r2SCAN predicts that orthorhombic tridymite (SiO2) (space group C2221) has a computed band gap of 6.15 eV. Experimentally, SiO2 (amorphous, fused silica) has a band gap of 9.0 eV (298 K).

PET-MAD-S 1.6+D3(BJ) (machine-learned potential) predicts that monoclinic BiSb3SeTe5 (space group Cm) has a cell volume per atom of 32.4 Å³/atom.